Within SevenNet-l3i5 (machine-learned potential), a lanthanum substitutional on strontium in SrHgPb (Cmc2₁) (1 out of 8) is found to have a substitution energy of -0.19 eV. Al substituting for Ge (10-fold site) in ScFe6Ge4 (R-3m) (1 in 16) was studied in MACE-MPA-0 (machine-learned potential) (remark: not the ground state), where its substitution energy equals -0.15 eV. A cadmium substitutional on gallium in Na₅GaGe₂ (P2₁/m) (1 out of 4) was studied in DFT (r2SCAN), where its substitution energy equals 0.84 eV. Ca substituting for La in SrLaAuIn (F-43m) (1 in 8) was studied in DFT-PBEsol, where its substitution energy equals 0.16 eV. A vanadium substitutional on silicon in eulytine (bismuth orthosilicate) (1 out of 6) was studied in hybrid DFT (HSE06), where its substitution energy equals 1.23 eV. A barium substitutional on calcium in CaMgSc₄O₈ (R3m) (1 out of 4) was studied in hybrid DFT (HSE06), where its substitution energy equals 3.27 eV. Within hybrid DFT (HSE06), N substituting for C (site 3 of 5) in Si6C5Ge (Pm) (1 in 10) is found to have a substitution energy of 0.24 eV. Within r2SCAN+D3(BJ), Zr substituting for Al in RuAl2 (Fddd) (1 in 16) is found to have a substitution energy of 1.96 eV.